Calculated properties

## BaMgFe4O7 [#9]
DFT-HSE06 results
cell volume per atom: 12.7 Å³ per atom

## Ag2GaAlS4 [#82]
derived from DFT (r2SCAN) results
Eg (r2SCAN starting point of G0W0): 2.03 eV

## KMn3O6 [#12]
r2SCAN+U results
modulus of rigidity: 35 GPa
Young's modulus of elasticity: 90 GPa

## GaSiO3 [#88]
DFT-r2SCAN results
cell volume per atom: 15.8 Å³ per atom

## V2O3(SO4)2 [#15]
r2SCAN+rVV10 results
incompressibility: 42 GPa

## BaGdCl5 [C2/c]
r2SCAN+rVV10 results
remark: the magnetic order is undecided
maximum magnetic moment on an individual atom: 6.96 Bohr magnetons
Js: 0.46 T
energetic preference for ferromagnetism over the lowest-lying alternative ordering: 0.0 meV per magnetic atom

## BaZnOS [Cmcm], gap: HSE06, wavelength: 589, thickness: 500
DFT-r2SCAN results
calculated Kane energy at the minimum direct band gap: 1.24 eV

## Cd2ZnTe2Se [#36]
DFT-r2SCAN results
theoretical density: 5.65 g/cm³
energy relative to the most stable decomposition products: 32 meV/atom
atomization energy per atom: 2.41 eV/atom

## YAlSi [Cmcm]
revTPSS results
theoretical density: 4.13 g/cm³
N(EF): 0.30 per eV per atom

## Ti3TaC4 [#221]
DFT-r2SCAN results
incompressibility: 286 GPa

## (0001) TlPt2S3 surface [#164]
DFT-r2SCAN results
E_surf: 0.10 J/m^2

## (211) V6GeP surface [#200]
DFT-r2SCAN results
E_surf: 2.42 J/m^2